Simulation summary

[r2SCAN] aluminum antimonide (space group R-3m): minimum optical phonon frequency ω_min at the Γ point (imaginary modes negative) = 53.14 cm^-1